Computed values

When a Cr substitutional on Al in Al$_2$SbAs (P$\bar{4}$m2, No. 115) (atomically ordered alloy, growth limit most favourable to defect formation, chromium and aluminum chemical potentials of -0.13 and -0.31 eV, respectively, measured from the elements) is calculated with r²SCAN+rVV10 with HSE06 band edges (remark: not checked against measurements), the charge-state +1 formation energy (E$_F$ at the VB maximum) is 1.21 eV, the charge-state 0 formation energy (E$_F$ at the VB maximum) is 1.38 eV, the charge-state -1 formation energy (E$_F$ at the VB maximum) is 2.38 eV, the charge-state -2 formation energy (E$_F$ at the VB maximum) is 4.15 eV and the defect formation enthalpy with the Fermi energy at midgap is 1.38 eV.
When V_N defect in the interface region of SiO$_2$ on GaN(1$\bar{1}$00) (1.8 Å from interface 2 on the GaN side, site with 4 Ga neighbors) is calculated with DFT-HSE06 (remark: one site in one model; the defect moves or rebonds away from this site; its rebonding leaves an atom further out short of a bond; not converged with the cell's size; a charge may be bound only by the small cell; this method missed its lab check), the effective correlation energy U for defect charge q = +2 is -1.41 eV.
We ran RPBE on Zr in hcp Ru at the symmetric tilt grain boundary with boundary plane (11$\bar{2}$2) and rotation axis [1$\bar{1}$00] (area per solute atom of 0.95 nm²) (remark: the same calculation in r2SCAN missed its lab check) and found that its min E$_{seg}$ vs. substitutional solute in bulk Ru (E$_{seg}$ < 0: segregation favored) is -0.55 eV.
We ran DFT-r2SCAN on a Mg substitutional on Hf paired with a Nb substitutional on Hf in monoclinic HfO$_2$ (charge -1, atom: Nb with 7 O at 1.87 to 2.27 Å, part of the defect) and found that its ground-state q$_{Bader}$(Nb) is 2.81 e.
When gaseous CHClBr2 (name: dibromochloromethane) is calculated with binary-encounter-Bethe (BEB) theory on G0W0 levels//ωB97X-D3(BJ) (remark: this method missed its lab check), the maximum of the total ionization cross section σ$_{ion}$(E) for electron collisions is 14.0 Å².
We ran r²SCAN+rVV10 on an intact Zn–O bond near the interface of amorphous Al$_2$O$_3$ on a ZnO(11$\bar{2}$0) substrate (0.1 Å into the ZnO from interface 1, total charge 0, reaction: Zn-O + H2 → Zn-H + H-O) (remark: one path at one site in one model; not checked against measurements) and found that its reverse activation energy is 0.40 eV.
We ran DFT-PBEsol on a BaTiO$_3$-based perovskite alloy with 4 Bi on the Ba sublattice and 4 Sc on the Ti sublattice per 8 formula units (one SQS, cell shape and volume relaxed to zero stress, space group Cc) (remark: not checked against measurements) and found that its lowest zone-center optical phonon frequency of the 40-atom cell without LO-TO splitting is 50 cm-1 and its ω$_{max}$(Γ) (optical modes, 40-atom cell, no LO-TO splitting) is 795 cm-1.
We ran one-shot HSE06 on r²SCAN+rVV10 orbitals and geometries on a free-standing (101) film of 8 cation layers cut from non-polar orthorhombic (Pbcn) Hf0.5Zr0.5O2 (indexed on a 4.9 × 5.7 × 5.2 Å cell, Hf and Zr in alternate planes, with 2 H2O taken up on each face per 41 Å² cell) (remark: not checked against measurements; it may have no barrier to the lower form; only metastable) and found that its total energy referenced to the bulk monoclinic (P21/c) crystal and isolated H$_2$O molecules at T = 0 K is 180.4 meV per cation.
We ran DFT-HSE06 on Al on Ti's site next to interstitial H in tetragonal SrTiO3 (I4/mcm) (charge +1, spin 1/2, about C1 symmetry, nucleus: O with 2 Ti at 1.94 to 1.99 Å and 3 Sr at 2.63 to 2.85 Å, 5.25 Å from the atom with the most spin) (remark: some of the distortion may be the host's own) and found that its ¹⁷O principal hyperfine coupling constant (smallest in magnitude) is -0.19 MHz, its ¹⁷O principal hyperfine coupling constant (middle by magnitude) is -0.22 MHz, its ¹⁷O HFC principal value A$_{ii}$ (greatest in magnitude) is -11.6 MHz and its core-polarization contribution to the ¹⁷O isotropic hyperfine coupling constant is 3.23 MHz.
We ran r²SCAN with a full core hole on an O atom (neighbours Zn at 1.96 Å (which has 4 O), Zn at 2.01 Å (4 O), In at 2.12 Å (5 O), Zn at 2.28 Å (4 O)) in indium zinc oxide (amorphous, 1 In per 2 Zn) (defect-free, melt-quenched sample 6, broadened by 1 eV, energy scale aligned to the experimental peak of ZnO) (remark: such values missed their lab check; a learned potential made the glass) and found that its rising-edge energy at 0.25 Mb in the O K-edge absorption spectrum is 531.93 eV, its O K-edge absorption centroid position in the 528–548 eV window is 538.14 eV, its O K-edge NEXAFS peak position (1st of 2) is 534.4 eV and its absorption peak position E$_{peak}$ at the O K edge (peak 2 of 2) is 536.3 eV.
When C in-diffusion at the ferromagnetic Ni(111) surface (2.1 C/nm², most stable site at depth ≤ 2.15 Å → most stable site at 2.15–4.3 Å depth) is calculated with rev-vdW-DF2 (remark: this method missed its lab check), the overall ΔE‡ (no ZPE correction) is 2.25 eV, the zero-point energy correction to the barrier is -0.01 eV and the frequency prefactor evaluated at 300 °C is 7.6e+12 s⁻¹.
We ran RPBE//rev-vdW-DF2 on the reaction Me-amd* → CH3CNCH3* + CH3N* on Al/Cu-terminated η2-CuAl(001) (axes b < c < a) (Me-amd: N,N'-dimethylacetamidinate) (remark: not checked against measurements) and found that its ΔE$_r$ (each adsorbed species calculated separately) is 0.44 eV.
We ran ωB97M-V/C-PCM//B3LYP-D4 on the aqueous cleavage of the Si-N bond of Si(OH)3-NHSiH3 (a cluster model of silicon nitride) by HF2⁻ (2 further explicit waters, etchant at 1 mol/L, associative path) (remark: this method missed its lab check; the change with temperature is unreliable; ωB97M-V's Si-N barriers are far below those from measured etch rates) and found that its per-bond log10 TST rate (rate in s⁻¹) for 1 M etchant at T = 80 °C is 2.4.
When the reaction CH3* → CH2* + H* on Al-terminated γ-TiAl(110) precovered with 10.2 CH3 per nm² (1.37 nm² of surface per periodic cell) is calculated with RPBE//rev-vdW-DF2 (remark: the layer has a lower arrangement that the search missed; the surface itself rearranges; counts from the reactant's rearranged layer; the top may be too high, as its layer is in a higher form than the reactant's; may include a further rebuilding of the surface), the transition-state energy relative to that on the clean surface, both referenced to the gas phase is 0.30 eV.
We ran r²SCAN+rVV10 on a single Fe adatom on bare RuAl(110) (unreacted with the surface) (remark: this method missed its lab check; the program warned about an electronic state; the slab's magnetism may be an artefact) and found that its adatom binding energy E$_b$, free-atom reference (positive = bound) is 4.16 eV.
We ran RPBE on rescaled r²SCAN geometries on a free-standing 0.43 nm diameter [001] nanowire of PdSi (Pnma) (6 atoms per repeat, as Pd3Si3) (remark: not checked against measurements; partly reconstructed from the ideal cut) and found that its excess energy with respect to bulk at 0 K is 1.056 eV atom⁻¹ and its energy relative to bulk, normalised to the nominal surface area (T = 0 K) is 1.20 J/m².
We ran DFT-HSE06 on substitutional Na in cubic diamond (C) (charge -2, spin 1/2, about C3v symmetry, nucleus: C with 4 C at 1.54 to 1.56 Å, 3.83 Å from the atom with the most spin, mean of 3 alike) and found that its principal ¹³C hyperfine coupling constant of smallest magnitude is 5.83 MHz, its ¹³C hyperfine principal value A$_2$ (intermediate in magnitude) is 5.84 MHz, its ¹³C hyperfine principal value A$_{zz}$ (largest in magnitude) is 7.47 MHz and its core contribution to A$_{iso}$(¹³C) is -0.14 MHz.
We ran transition-state theory on RPBE with r²SCAN+rVV10's prefactor on an Ir adatom on a pseudomorphic monolayer of Cu on Ir(111) (remark: not checked against measurements; it's partly embedded in the top layer; the added element's arrangement is assumed; the prefactor is assumed, and may be tenfold off; only a scale, as the barrier is under 3 kT) and found that its exchange rate per path with a surface atom at 25 °C is 5.3e+11 s⁻¹, its exchange rate per path with a surface atom at 100 °C is 8.7e+11 s⁻¹, its exchange rate per path with a surface atom at 250 °C is 1.5e+12 s⁻¹ and its exchange rate per path with a surface atom at 400 °C is 2.1e+12 s⁻¹.
We ran r²SCAN+rVV10 on vacancy-compensated Ba-doped Pca2₁ Hf$_{0.5}$Zr$_{0.5}$O$_2$, Ba on 6.25% of cation sites and vacancies on 3.12% of O sites ((111) film, equibiaxial strain 0%, one SQS realization (Hf$_{15}$Zr$_{15}$Ba$_2$O$_{62}$), lowest unconstrained path found for polarization switching in 32 f.u.) (remark: not checked against measurements; the path passes a structure below both polar states) and found that its polarization reversal barrier is 23.4 meV per formula unit.
We ran DFT-r2SCAN on an added Rh atom in a-CaMgSi$_2$O$_6$ (q = 0, ensemble mean over amorphous models, lowest-energy site in each) (remark: this method missed its lab check; a learned potential made the glass) and found that its shortest Rh–X distance (X = any atom) is 2.05 angstrom.
We ran DFT-r2SCAN on an O vacancy holding one H in amorphous In-Nb oxide (In:Nb = 5:1) (charge -1, with H bonded to In at 1.73 Å, In at 2.40 Å, and 2.28 Å from the nearest O) (remark: a learned potential made the glass; this method's wavenumbers just missed their lab check) and found that its ω$_{max}$ of H (harmonic) is 1805 cm-1 and its Q$_B$(H) is -0.40 e.
When the gas-phase ligand-exchange reaction ScH$_2$Cl + SiH$_4$ → ScH$_3$ + SiH$_3$Cl is calculated with collision-limit rate theory on ωB97M-V//ωB97X-D3(BJ) (remark: not checked against measurements; no saddle was found, and the real rate may be far lower), the upper-bound log₁₀[k$_∞$(100 °C)/(cm³ molec⁻¹ s⁻¹)] is -29.2, the upper-bound log₁₀[k$_∞$(200 °C)/(cm³ molec⁻¹ s⁻¹)] is -24.9, the upper-bound log₁₀[k$_∞$(300 °C)/(cm³ molec⁻¹ s⁻¹)] is -22.2 and the upper-bound log₁₀[k$_∞$(400 °C)/(cm³ molec⁻¹ s⁻¹)] is -20.2.
We ran PBEsol (partly with r²SCAN force constants) + T-matrix and Boltzmann transport on a Sb substitutional on Ga in ZnInGaO$_4$ (R3m, No. 160) (BTE-RTA at 300 K, ordered configuration, neutral defect density 1 × 10^20 cm^-3) (remark: the same calculation in r2SCAN missed its lab check; the real, disordered material conducts heat much less well) and found that its cutoff phonon mean free path for 50% accumulation of κ$_{lat}$ is 140 nm.
When an O substitutional on N paired with a N vacancy in β-Si$_3$N$_4$ (P6$_3$/m, No. 176) (N sites with 3 Si ligands, mean bond length 1.73 Å, and 3 Si ligands, mean bond length 1.74 Å, net spin moment 0 μB when the charge is 0 and 1 μB when it is -1, metastable geometry at charge -1) is calculated with DD-r²SCAN, the mass-weighted lattice relaxation ΔQ between the 0 and -1 charge states is 1.92 amu^½ Å and the peak atomic displacement for the 0/-1 charge-state pair is 0.20 angstrom.